First-principles data

[DFT (r2SCAN)] fcc metallic rhodium, neutral He in an interstitial position, 27-atom cell, from the pure elements: formation energy E_f = 5.16 eV
[hybrid DFT (HSE06)] LuCd, (110) film, about 13 Å thick, with Hg for the outermost Cd: N(E) within ~0.2 eV of EF = 0.460 states/eV per atom
[HSE06+D3(BJ)] orthorhombic InGaS₃ [Cmc2₁], sheet, 2 layers: VBM depth below vacuum = 7.43 eV
[SevenNet-l3i5+D3(BJ) (machine-learned potential)] orthorhombic Sc₂HfO₅ [Cmcm]: elastic Debye temperature θD = 470.4 K
[AM05] tetragonal Mg₂AgInTe₄ [I-42m], Cd substituting for In, 1 in 5 (remark: doubtful: it includes the strain energy of another functional's geometry): substitution energy E_sub = 0.74 eV
[hybrid DFT (HSE06)] Mg₂YAs₂, (11-20) film, about 11 Å thick (on the ordered crystal's own axes), with In for the outermost Mg: N(E) within ~0.2 eV of EF = 0.264 states/eV per atom
[DFT (r2SCAN)] Ti6Al2N [Fm-3m], Zr substituting for Ti, 1 in 24 (remark: doubtful: the cells may differ in a second way, such as a distortion that only some of them made, so their differences needn't come from the stated change): N(E) within ~0.4 eV of EF = 0.935 states/eV per atom
[DFT (PBEsol)] tetragonal LaIrSbO [P4/nmm], neutral Ir on the La site, 32-atom cell: N(E) within ~0.4 eV of EF = 0.282 states/eV per atom
[SCAN+rVV10] Lu2O2Se [P63/mmc], (11-20) surface, 3.7 Å film: VBM depth below vacuum = 6.05 eV
[PET-OMAD-S (machine-learned potential)] monoclinic Pt₃SSe₃Te₂ [Cm]: lowest optical phonon frequency at Γ (imaginary shown as negative) = 59.63 1/cm
[hybrid DFT (HSE06)] (0001)-oriented trigonal tin ditelluride surface [P-3m1], 22.8 Å film: calculated band gap = 0.00 eV
[DFT (PBEsol)] BaCaPb [P4/nmm], (101) surface, 13.3 Å film: VBM depth below vacuum = 3.75 eV
[DFT (LDA)] (11-20)-oriented trigonal MgPb₂SSe₂ surface [P3m1], 10.2 Å film: calculated band gap = 1.25 eV
[r2SCAN+D3(BJ)] Hf2Se3Te [Pm]: calculated ε(lowest unoccupied) − ε(highest occupied) = 0.194 eV, calculated maximum gap around the Fermi energy = 0.207 eV
[r2SCAN+D3(BJ)-ATM] Ag2ClF2 [Fddd], (001) surface, 4.7 Å film: N(E) within ~0.2 eV of EF = 0.445 states/eV per atom
[hybrid DFT (HSE06)] TiMoSi [Pnma]: N(E) within ~0.4 eV of EF = 0.366 states/eV per atom